Formula, Symmetry, Case, Functional, Theoretical electronic band gap [eV], lab value
Cd2Zn3Se4Te, #44, "+3% biaxial strain in the (001) plane, other dimensions held", HSEsol, 1.14, -
PtPdCl8, #44, -, PW91, 0.00, -
Li2ScInI6, #225, -, GGA-PBE, 1.68, -
AlInN2, R-3m, -, r2SCAN meta-GGA, 2.22, "Al0.5In0.5N (alloy, wurtzite, P63mc): optical gap 2.56 eV (film, sputtered on sapphire, degenerate n-type 10^20-10^21 cm-3, Burstein-Moss shifted)"